Calculated properties

formula  symmetry  case  theory  remark  surface energy [J/m²]
Ni6SnTe2  I4mm  (100) surface, 5.6 Å film  optB88-vdW  doubtful: it includes the strain energy of another functional's geometry  1.14
monoclinic Ca2ScCu9  C2/m, #12  (100)-oriented surface, 4.1 Å slab  DFT (PBEsol)  -  1.19
Rh2Pt5  C2/m  (001) surface, 12.2 Å film  DFT (PBEsol)  -  2.45
monoclinic ordered Mg0.2Cd0.2Zn0.6Te  Cm, #8  (010)-oriented surface, 6.6 Å slab  WC  doubtful: it includes the strain energy of another functional's geometry  0.36
orthorhombic K2AgVSe4  Fddd, #70  (100)-oriented surface, 7.3 Å slab  DFT (PBEsol)  -  0.81
tetragonal Ca3MgIn4  P4/mmm, #123  (110)-oriented surface, 7.9 Å slab  hybrid DFT (HSE06)  doubtful: it includes the strain energy of another functional's geometry  0.61
tetragonal NaBaAgSnSe4  I-4, #82  (100)-oriented surface, 14.8 Å slab  DFT (PBEsol)  -  0.26
rhombohedral BaNiSn2  R-3m, #166  (11-20)-oriented surface, 4.3 Å slab  DFT (PBEsol)  -  0.79
rhombohedral Co3Cu4  R3m, #160  (11-20)-oriented surface, 3.7 Å slab  DFT (PBEsol)  -  2.32
tetragonal TiNi2Cu  P4/mmm, #123  (110)-oriented surface, 4.3 Å slab  EAM (force field)  -  1.61
tetragonal Ti3VCo4  P4/mmm, #123  (110)-oriented surface, 4.1 Å slab  SevenNet-0 (machine-learned potential)  -  1.53
cubic CaYAuSn  F-43m, #216  (110)-oriented surface, 5.2 Å slab  DFT (LDA)  doubtful: it includes the strain energy of another functional's geometry  0.79
rhombohedral CaYTeSe  R3m, #160  (11-20)-oriented surface, 4.2 Å slab  r2SCAN+rVV10  doubtful: it includes the strain energy of another functional's geometry  0.85
monoclinic Pd8AuZn2  C2/m, #12  (100)-oriented surface, 13.1 Å slab  SevenNet-l3i5 (machine-learned potential)  -  1.38
GeTe2  I-42d  (110) surface, 12.4 Å film  HSE12  doubtful: it includes the strain energy of another functional's geometry  0.41
rhombohedral BaCa2Mg2In2  R-3m, #166  (11-20)-oriented surface, 7.6 Å slab  AM05  doubtful: it includes the strain energy of another functional's geometry  0.75
monoclinic RhCuSe4  P2/m, #10  (100)-oriented surface, 19.2 Å slab  TM  doubtful: it includes the strain energy of another functional's geometry  0.53
tetragonal Y5Sc4In4  I4/m, #87  (101)-oriented surface, 4.4 Å slab  hybrid DFT (HSE06)  doubtful: it includes the strain energy of another functional's geometry  1.28
tetragonal vanadium dioxide  I4/m, #87  (100)-oriented surface, 5.0 Å slab  SOGGA  doubtful: it includes the strain energy of another functional's geometry  0.55
orthorhombic dinickel silicide  Pmmn, #59  (010)-oriented surface, 9.4 Å slab  DFT (r2SCAN)  -  2.11
W3Al8  C2/m  (100) surface, 4.5 Å film  PET-MAD-S 1.6 (machine-learned potential)  -  2.14
tetragonal Mn2Fe2Co3  I4/mmm, #139  (101)-oriented surface, 8.2 Å slab  PET-OMat-S (machine-learned potential)  -  2.57
hexagonal dihafnium sulfide  P63/mmc, #194  (11-20)-oriented surface, 8.4 Å slab  BEEF-vdW  doubtful: it includes the strain energy of another functional's geometry  1.92
tetragonal CaBi  P4/mmm, #123  (110)-oriented surface, 5.2 Å slab  PET-MAD-S 1.6 (machine-learned potential)  -  0.56